formula, theory, remark, refractive index at 1550 nm
amorphous GeSbTeSe (atomic ratio Ge:Sb:Te:Se = 8:29:10:53), r²SCAN with HSE06's shift, a learned potential made the glass, 3.216
amorphous SiAsSe (atomic ratio Si:As:Se = 19:15:66), r²SCAN with HSE06's shift, a learned potential made the glass, 2.353
amorphous Sb41Te47S12, r²SCAN with HSE06's shift, a learned potential made the glass, 4.548
amorphous SiTeSeS (atomic ratio Si:Te:Se:S = 24:45:8:23), r²SCAN with HSE06's shift, a learned potential made the glass, 2.809
amorphous Sb6TeSe3, r²SCAN with HSE06's shift, a learned potential made the glass, 5.040
amorphous As37Te40Se23, r²SCAN with HSE06's shift, a learned potential made the glass, 3.782
amorphous SiTeSe (atomic ratio Si:Te:Se = 21:74:5), r²SCAN with HSE06's shift, a learned potential made the glass, 3.443
amorphous GeSbSe (atomic ratio Ge:Sb:Se = 20:47:33), r²SCAN with HSE06's shift, a learned potential made the glass, 4.776
amorphous Sb4Se3S3, r²SCAN with HSE06's shift, a learned potential made the glass, 3.038
amorphous GeSeS (atomic ratio Ge:Se:S = 35:45:20), r²SCAN with HSE06's shift, a learned potential made the glass, 2.420
amorphous Si38Te62, r²SCAN with HSE06's shift, a learned potential made the glass, 2.898
amorphous GeSeS (atomic ratio Ge:Se:S = 48:5:47), r²SCAN with HSE06's shift, a learned potential made the glass, 3.035